Computed values

formula & symmetry & case & method & net moment [μB per atom] \\
\hline
Ta-Mn-Rh compound TaMnRh2 & #123 & - & WC & 0.5 \\
Mn-Rh-Al compound MnRh2Al3 & #123 & (001)-plane biaxial strain: -0.75% & PBEsol+SOC & 0.4 \\